First-principles data

According to DFT (r2SCAN), the point defect Cᵢ in Lu₂ZrO₅ in Cmcm has a binding energy of one added C atom of -4.95 eV, a volume that one added C atom takes up of 5.4 Å³ and a change of the cell's net moment with one C atom added of 0.00 μB.
According to HSEsol, CaY2O4 in Fd-3m has a magnetic moment of 0.00 μB/atom.
Experiment gives Ag2ZnGeS4 (phase not stated) a band gap of 2.5 eV (powder). At the hybrid DFT (HSE06) level, kesterite Ag₂ZnGeS₄ shows a calculated band gap of 2.15 eV.
At the DFT (PBEsol) level, a (112)-oriented Zr₄TaAl₃ surface in I4/mcm shows a surface energy of 2.10 J/m2.